Computed values

Formula  Symmetry  System  Method  Remark  Result
TiNb₂MoN₄  P-3m1, no. 164  C_N center (next to 3 Mo and 3 Nb), 6.25% C-doped  DFT (PBEsol)  -  near-Fermi-level density of states (DOS, window half-width ≈ 0.4 eV) 0.392 states/eV per atom
TiIrSi  Pnma  -  DFT (PBEsol)  -  near-Fermi-level density of states (DOS, window half-width ≈ 0.4 eV) 0.640 states/eV per atom
HfSc₃N₄  Pm-3m, no. 221  O_N center (next to 2 Hf and 4 Sc), 1 out of 16  DFT (PBE)  -  near-Fermi-level density of states (DOS, window half-width ≈ 0.4 eV) 0.158 states/eV per atom
CoNi₃Si₈  Cmmm, no. 65  -  DFT (r2SCAN)  -  near-Fermi-level density of states (DOS, window half-width ≈ 0.4 eV) 0.166 states/eV per atom
CsTlBr3  Pm-3m  -  DFT (PBE)  -  near-Fermi-level density of states (DOS, window half-width ≈ 0.4 eV) 0.210 states/eV per atom
SrCu4As2  R-3m  Si substituting for As, 25% Si  DFT (PBEsol)  -  near-Fermi-level density of states (DOS, window half-width ≈ 0.4 eV) 0.286 states/eV per atom
Ag₂PbGeS₄  Aem2, no. 39  -  RPBE  -  near-Fermi-level density of states (DOS, window half-width ≈ 0.4 eV) 0.122 states/eV per atom
Sc3InAl2Sb6  P4mm  neutral Al-on-In antisite, 48-atom cell  DFT-LDA  -  near-Fermi-level density of states (DOS, window half-width ≈ 0.4 eV) 0.435 states/eV per atom
WVS₄  P-6m2, no. 187  I_S center (next to 3 W), 1 out of 16  DFT (PBE)  -  near-Fermi-level density of states (DOS, window half-width ≈ 0.4 eV) 0.332 states/eV per atom; spin polarisation in the vicinity of the Fermi level -14.03 %; net spin magnetisation per cell 1.253 μB; largest on-site spin moment 0.306 μB
Th₈Cd₃Cu  P422, no. 89  Ga_Cd center (site 3 of 3), 1 out of 6  DFT (r2SCAN)  -  near-Fermi-level density of states (DOS, window half-width ≈ 0.4 eV) 1.097 states/eV per atom
K₂RuMoO₆  P4/mmm, no. 123  -  DFT (PBE)  -  near-Fermi-level density of states (DOS, window half-width ≈ 0.4 eV) 0.345 states/eV per atom
InBNSb  R3m, no. 160  -  DFT (PBE)  -  near-Fermi-level density of states (DOS, window half-width ≈ 0.4 eV) 0.116 states/eV per atom
LaYRe4Si2C2  Amm2  -  DFT (PBE)  -  near-Fermi-level density of states (DOS, window half-width ≈ 0.4 eV) 0.525 states/eV per atom
Ca₂CuO₂Br₂  -  neutral V_Ca center in a sheet, 28-atom simulation cell  PBE+D4  doubtful  near-Fermi-level density of states (DOS, window half-width ≈ 0.4 eV) 0.247 states/eV per atom
Ti  P6/mmm  Sc substituting for Ti (11-fold site), 5.56% Sc  DFT-LDA  -  near-Fermi-level density of states (DOS, window half-width ≈ 0.4 eV) 1.113 states/eV per atom
ordered Hf₁.₅Zr₀.₅WN₃  R3, no. 146  -  DFT (PBEsol)  -  near-Fermi-level density of states (DOS, window half-width ≈ 0.4 eV) 0.384 states/eV per atom